First-principles data

an intermediate of the gas-phase ligand exchange Zr(N(CH3)2)4 + AlCl3 → Zr(N(CH3)2)3Cl + Al(N(CH3)2)Cl2, singlet, with both the old and the new bonds, off the path
functional: r2SCAN-D4//ωB97X-D3(BJ)
remark: not checked against measurements
298 K enthalpy referenced to the isolated reactants: -210.1 kJ/mol

ligand-transfer intermediate in the gas-phase reaction NiCl2 + SiH2Cl2 → NiHCl + SiHCl3, 2S + 1 = 3, old and new bonds coexisting
functional: PW6B95-D3(BJ)//ωB97X-D3(BJ) (ωB97X-V for some structures)
remark: not checked against measurements
298 K enthalpy referenced to the isolated reactants: 14.8 kJ/mol

ligand-transfer intermediate in the gas-phase reaction IrCl(CO)3 + SiH2Cl2 → IrH(CO)3 + SiHCl3, S = 0, its only reacting bonds being the original Ir–Cl and the newly formed Ir–H
functional: PBE0-D3(BJ)//ωB97X-D3(BJ)
remark: not checked against measurements
298 K enthalpy referenced to the isolated reactants: -65.7 kJ/mol

the reactant complex of the gas-phase ligand exchange ZrH3Cl + AlH3 → ZrH4 + AlH2Cl, singlet
functional: ωB97M-V//ωB97X-D3(BJ)
remark: not checked against measurements
298 K enthalpy referenced to the isolated reactants: -183.9 kJ/mol

the product complex of the gas-phase ligand exchange IrF6 + Ga(CH3)3 → Ir(CH3)F5 + Ga(CH3)2F, quartet
functional: PW6B95-D3(BJ)//ωB97X-D3(BJ)
remark: not checked against measurements; strong spin-orbit coupling is left out
298 K enthalpy referenced to the isolated reactants: -333.3 kJ/mol

the product complex of the gas-phase ligand exchange Ru(acac)2(CO)2 + AlH3 → RuH(acac)(CO)2 + AlH2(acac), singlet; acac: acetylacetonate
functional: PBE0-D3(BJ)//ωB97X-D3(BJ)
remark: not checked against measurements
298 K enthalpy referenced to the isolated reactants: -313.3 kJ/mol

the reactant complex of the gas-phase protolysis Si(OCH3)2(OH)2 + H2O → Si(OCH3)(OH)3 + CH3OH, singlet
functional: ωB97M-V//ωB97X-D3(BJ)
remark: not checked against measurements
298 K enthalpy referenced to the isolated reactants: -30.9 kJ/mol

reactant complex of the gas-phase ligand exchange Hf(N(CH3)2)3Cp + AlH3 → HfH(N(CH3)2)3 + AlH2Cp, calculated as a singlet
functional: ωB97M-V//ωB97X-D3(BJ)
remark: not checked against measurements
298 K enthalpy referenced to the isolated reactants: -163.5 kJ/mol

encounter complex in the gas-phase protolytic reaction of W(CH3)5(NH2) with NH3 yielding W(CH3)4(NH2)2 and CH4, calculated as a singlet
functional: PBE0-D3(BJ)//ωB97X-D3(BJ)
remark: not checked against measurements
298 K enthalpy referenced to the isolated reactants: -31.6 kJ/mol

post-reaction complex of the gas-phase protolysis TaHF4 + H2 → TaH2F3 + HF, calculated as a singlet
functional: PBE0-D3(BJ)//ωB97X-D3(BJ)
remark: not checked against measurements
298 K enthalpy referenced to the isolated reactants: 142.9 kJ/mol

the reactant complex of the gas-phase abstraction Ga(C2H5)3 + NH2 → Ga(C2H4)(C2H5)2 + NH3, doublet
functional: ωB97M-V//ωB97X-D3(BJ)
remark: not checked against measurements
298 K enthalpy referenced to the isolated reactants: -121.1 kJ/mol

encounter complex in the gas-phase protolytic reaction of Mo(CH3O)2Cl2 with CH3OH yielding Mo(CH3O)3Cl and HCl, triplet spin state
functional: r2SCAN-D4//ωB97X-D3(BJ)
remark: not checked against measurements
298 K enthalpy referenced to the isolated reactants: -89.9 kJ/mol

the product complex of the gas-phase silylation MoH2Cp2 + Si2Cl6 → MoH(SiCl3)Cp2 + SiHCl3, singlet
functional: ωB97M-V//ωB97X-D3(BJ)
remark: not checked against measurements
298 K enthalpy referenced to the isolated reactants: -121.6 kJ/mol

the reactant complex of the gas-phase oxidative addition Rh(EtCp) + PH3 → RhH(EtCp)(PH2), triplet
functional: r2SCAN-D4//ωB97X-D3(BJ)
remark: not checked against measurements
298 K enthalpy referenced to the isolated reactants: -185.6 kJ/mol

product adduct of the vapor-phase abstraction step WOF4 + GeH3 → WOF3 + GeH3F, spin multiplicity 2
functional: r2SCAN-D4//ωB97X-D3(BJ)
remark: not checked against measurements; strong spin-orbit coupling is left out
298 K enthalpy referenced to the isolated reactants: -40.0 kJ/mol

reactant complex (RC) for Ti(CH3)Cl3 + (CH3)3CNH2 → Ti((CH3)3CNH)Cl3 + CH4 (protolysis, gas phase), calculated as a singlet
functional: PBE0-D3(BJ)//ωB97X-D3(BJ)
remark: not checked against measurements
298 K enthalpy referenced to the isolated reactants: -58.8 kJ/mol